Computed values

1. bare Cu(111) versus hydroxylated monoclinic ZrO2(-111), with 4.5 bridging OH per nm², initial uptake of dimethylbis(methylcyclopentadienyl)hafnium with no inhibitor, precursor at 10 Pa: transition-state theory on r²SCAN+rVV10 (no better than guessing on published processes) (remark: this method missed its lab check on sticking probabilities; first steps on ideal surfaces, not a film's selectivity; the limits are for a further step that takes 1 s or no time; this approach missed its lab check on selectivity; uptake on Cu(111) may be too high) lower bound on log10 of the ratio of uptake rates, Cu(111) to ZrO2, at 150 °C -4.6, lower bound on log10 of the ratio of uptake rates, Cu(111) to ZrO2, at 250 °C -4.0, lower bound on log10 of the ratio of uptake rates, Cu(111) to ZrO2, at 350 °C -3.2, log10(uptake rate on Cu(111) / uptake rate on ZrO2) at 150 °C, upper limit 0.0, log10(uptake rate on Cu(111) / uptake rate on ZrO2) at 250 °C, upper limit -1.6, log10(uptake rate on Cu(111) / uptake rate on ZrO2) at 350 °C, upper limit -1.4